DFT results

According to DFT-HSE06, tetragonal LaCoNiAs₂ (lanthanum cobalt nickel arsenide) in I4̄m2, #119 (uniaxial [001] strain of -1%) (remark: doubtful) has a mean atomic volume of 17.7 Å3/atom.
At the r2SCAN+D3(BJ)-ATM level, triclinic BaCl₄ (barium chloride) in P1̄, #2 shows a static dielectric constant κ of 9.9.
According to DFT-PBEsol, CrB-type BNi has an electronic density of states near the Fermi level (within about 0.2 eV) of 0.285 states/eV per atom, a mean carrier speed at the Fermi energy of 4.780 10⁵ m/s, a free-carrier plasma energy averaged over all directions of 4.960 eV and a product of resistivity and electron mean free path, averaged over directions of 10.80 10⁻¹⁶ Ω m².
According to DFT-PBEsol, Ni3O4 in Cmmm (remark: not the ground state; doubtful) has an electronic density of states near the Fermi level (within about 0.4 eV) of 0.788 states/eV per atom.
According to DFT-HSE06, monoclinic ordered In₀.₅Al₀.₅BN₂ in Pm, #6 has a theoretical E_gap of 3.50 eV.
According to PET-MAD-S 1.6 (machine-learned potential), orthorhombic CdPbSe₂Sn₂Te₂ in Pmmm, #47 has a mean atomic volume of 29.4 Å3/atom.
According to r2SCAN+rVV10, trigonal ordered ZrS₁.₅Te₀.₅ in P3m1, #156 (at the lattice parameters of Sn₂S₃Te) has a theoretical E_gap of 0.00 eV.
According to DFT-r2SCAN, tetragonal intermetallic VMo₃Cu₄Al₄ in I4mm, #107 (at 16 GPa) has a lowest optical-branch frequency at the BZ center (negative for an imaginary mode) of 13.45 cm-1.
According to DFT-r2SCAN, orthorhombic C₂N₄NbZr₅ in Amm2, #38 has a volumetric mass density of 6.527 g/cc, an average nearest-neighbour interatomic distance of 2.174 angstrom, a lattice parameter along the a axis of 6.102 angstrom, a length of lattice vector b of 9.310 angstrom, a lattice parameter c of 5.635 angstrom and a mean distance between the Zr site and its first-shell neighbors of 2.279 angstrom.
At the HISS level, LiLa2C3O9F in P-6m2 shows a theoretical minimum direct band gap of 6.892 eV.
According to vdW-DF-cx, rhombohedral BaTiO3 in R3m has a theoretical E_gap of 2.21 eV. When BaTiO3 (perovskite) is measured, the band gap is 3.2 eV (approximate, undoped).
At the DFT-r2SCAN level, cubic GaVO₄ (gallium vanadium oxide) in Fd3̄m, #227 shows a formation energy of -2.20 eV atom⁻¹.